Simulation summary

[r2SCAN+rVV10] BaPb3Cl8 (Pm-3m): mass density = 4.96 g cm⁻³, E_hull (compound itself excluded from the hull) = 36 meV per atom, E_coh = 3.66 eV/atom
[DFT (PBEsol)] In2PdY (Cmcm): mass density = 8.24 g cm⁻³, Fermi-level density of states = 0.43 per eV per atom
[r2SCAN meta-GGA] Ac3Te4 (I-43d): mass density = 7.90 g cm⁻³, E_hull (compound itself excluded from the hull) = 13 meV per atom, E_coh = 4.67 eV/atom, Fermi-level density of states = 0.87 per eV per atom
[DFT (PBEsol)] RhLi2F (R-3m): mass density = 5.42 g cm⁻³, Fermi-level density of states = 0.41 per eV per atom
[r2SCAN+rVV10] Ca3Au5P4 (R-3m): mass density = 8.13 g cm⁻³, E_hull (compound itself excluded from the hull) = 22 meV per atom, E_coh = 4.07 eV/atom, Fermi-level density of states = 0.14 per eV per atom
[r2SCAN meta-GGA] kesterite Cu2ZnSnSe4 (I-4): mass density = 5.63 g cm⁻³, E_hull (compound itself excluded from the hull) = 4 meV per atom, E_coh = 3.30 eV/atom [experiment: density = 5.643 g/cm³ (calculated from measured lattice parameters)]
[r2SCAN+rVV10] PbTlSCl (P-1): mass density = 7.07 g cm⁻³, E_hull (compound itself excluded from the hull) = 73 meV per atom, E_coh = 3.33 eV/atom
[DFT (PBE)] Sn2Y2Ca (P4/mbm): mass density = 5.19 g cm⁻³, E_hull (compound itself excluded from the hull) = 74 meV per atom, E_coh = 4.00 eV/atom, Fermi-level density of states = 0.58 per eV per atom